Computed values

Task: estimate the HSE06 result for NaCaP (space group P4/nmm).
Answer: theoretical band gap Eg 2.12 eV

Task: estimate the HSE06 result for apatite-type As3ClO12Sr5.
Answer: theoretical band gap Eg 5.96 eV

Q: What does HSE06 give for CsP5 (space group Imm2)?
A: The theoretical band gap Eg is 2.55 eV.

Task: estimate the DD-RSH-CAM with spin-orbit coupling result for monoclinic Br3ClZn (space group P2_1/m, No. 11).
Answer: theoretical band gap Eg 4.06 eV

Task: estimate the r2SCAN+rVV10 result for BiMnTe2I (space group P3m1).
Answer: theoretical band gap Eg 1.34 eV

Q: What does GGA-PBE give for CsAsI4 (space group Cmcm)?
A: The theoretical band gap Eg is 0.34 eV.

Q: What does HSE06 give for tetragonal BeP2 (space group I4_1/amd, No. 141)?
A: The theoretical band gap Eg is 0.40 eV.

Q: What does r2SCAN+rVV10 give for Li3LaAs2 (space group P-3m1)?
A: The theoretical band gap Eg is 0.77 eV.

Q: What does r²SCAN give for triclinic BiCsF7Sb (space group P1, No. 1)?
A: The theoretical band gap Eg is 4.65 eV.

Task: estimate the HSE06 result for cubic Li2SbTl (space group Fm-3m, No. 225).
Answer: theoretical band gap Eg 0.48 eV

Q: What does HSE06 give for tetragonal Cl6SrTi (space group P4_2/m, No. 84)?
A: The theoretical band gap Eg is 3.41 eV.

Task: estimate the HSE06 result for orthorhombic AuBiNa2 (space group Cmcm, No. 63).
Answer: theoretical band gap Eg 0.65 eV